Simulation summary

1. Sr2IrGa7 (P-4m2): DFT-r2SCAN states at the Fermi level 0.42 per eV per atom
2. tetragonal Ti5Mo4In (P4/mmm, No. 123): DFT-r2SCAN states at the Fermi level 1.26 per eV per atom
3. monoclinic Ti5S8 (Pm, No. 6): r2SCAN+rVV10 states at the Fermi level 0.46 per eV per atom
4. hexagonal Y2Ru3Ir (P63/mmc, No. 194): DFT-r2SCAN states at the Fermi level 0.80 per eV per atom